Computed values

HISS gives the neutral v_Pd defect in cubic AgPdSc2 (space group No. 225) (32 atoms/cell) a DOS near E_F (about ±0.4 eV) of 0.542 states/eV per atom.
HISS gives the (010) facet of monoclinic Bi2Ba5O2 (space group No. 12) (slab thickness = 5.5 Å) a CBM depth below vacuum of 1.79 eV.
r²SCAN gives the Bi_Sb defect in orthorhombic CuYbSb (space group No. 36) (1-in-8 replacement) (remark: doubtful: it includes the strain energy of another functional's geometry) a substitutional energy of 0.50 eV.
r²SCAN+rVV10 gives the Re_Mn defect (next to 6 Al and 6 Mn) in γ2-Al8Mn5 (1-in-10 replacement) a DOS near E_F (about ±0.4 eV) of 0.494 states/eV per atom, a spin polarisation in the vicinity of the Fermi level of -19.19 %, a net magnetic moment of the simulation cell (spin only) of 26.25 Bohr magnetons and a maximum site-projected spin moment of 3.257 Bohr magnetons.
MACE-MPA-0 (machine-learned potential) predicts that a neutral Si vacancy (site 2 of 4) in Sn2Si2Ge3 (space group P1) (42-atom cell, from the pure elements) has a defect formation energy of 0.76 eV.
PBEsol predicts that trigonal Hf2YBa3O9 (space group No. 164) has a formation energy of -3.21 eV per atom.
HSE06 gives Na4TlI5 (space group Immm) a calculated bandgap of 3.83 eV.
PBEsol predicts that the neutral C_i defect in trigonal InBaGe (space group No. 156) (27 atoms/cell) has a DOS near E_F (about ±0.4 eV) of 0.417 states/eV per atom.
SevenNet-0 (machine-learned potential) predicts that the neutral Sc_Mg defect in cubic Ni4ScMg (space group No. 216) (24 atoms per supercell, pure elements as reference) has a defect formation energy of -0.76 eV.
r²SCAN predicts that O substituting for N (site 3 of 4) in Ta3W3C2N4 (space group P3m1) (1 in 16) has a substitutional energy of 0.12 eV.
PET-OMat-S (machine-learned potential) predicts that Ni substituting for Pt in L12 MnPt3 (space group Pm-3m) (1 in 24) has a substitutional energy of 0.25 eV.
PBEsol predicts that tetragonal PdFe4Hf5 (space group No. 123) (remark: without LO-TO splitting) has an ω_max(Γ) of 240 cm-1.
LAK gives tetragonal PbSnPd4Sc4 (space group No. 83) (remark: doubtful: it includes the strain energy of another functional's geometry) a formation energy of -0.71 eV per atom.
r²SCAN+SOC predicts that the B_N defect (site 2 of 2) in γ-Nb4N3 (space group No. 139) (1-in-15 replacement) has a DOS near E_F (about ±0.4 eV) of 0.407 states/eV per atom.
rev-vdW-DF2 gives a two-dimensional structure of rhombohedral ordered Hf0.75Ti0.25Te2 (space group No. 166) (3-layer stack) (remark: doubtful) a DOS near E_F (about ±0.2 eV) of 0.257 states/eV per atom.
vdW-DF-C09 predicts that the (001) facet of triclinic Zn2CuP2O8 (space group No. 2) (slab thickness = 6.1 Å) has an E_vac − E_VBM of 7.23 eV.
HSE06 gives rhombohedral ordered Hg0.5Zn0.5O (space group No. 166) a calculated bandgap of 2.37 eV.
HSE06 gives Sr2CuO2ClI (space group I4mm) (remark: doubtful: it includes the strain energy of another functional's geometry) a formation energy of -1.97 eV per atom.
r²SCAN gives the (11-20) facet of rhombohedral ScYAsTe (space group No. 160) (slab thickness = 6.0 Å) a workfunction of 3.47 eV.
PBEsol+DMFT gives N substituting for O in GdCu2O4 (space group I41/a) (1 in 16) a largest long-lived d-shell local moment in the paramagnetic state of 0.371 Bohr magnetons and a largest instantaneous d-shell magnetic moment of 0.865 Bohr magnetons.
SevenNet-0+D3(BJ) (machine-learned potential) predicts that orthorhombic Ca4H2F2BrCl3 (space group No. 42) has a B_0 of 55 GPa.
r²SCAN gives the neutral Cu_i defect in rhombohedral GeSi6 (space group No. 166) (42 atoms/cell) a calculated largest gap near E_F of 0.215 eV and a calculated energy gap between occupied and unoccupied states of 0.000 eV.
r²SCAN predicts that the (100) facet of tetragonal NiPdFe2 (space group No. 139) (slab thickness = 3.6 Å) has a surface energy per unit area of 2.04 J/m2.
MACE-MPA-0 (machine-learned potential) predicts that InGaSb2 (space group P3m1) has an arithmetic mean of the Voigt and Reuss shear moduli of 21.80 GPa, an E_Hill of 56.20 GPa, a c11 of 74.73 GPa, a c12 of 34.59 GPa, a c13 of 23.80 GPa and a c33 of 85.79 GPa.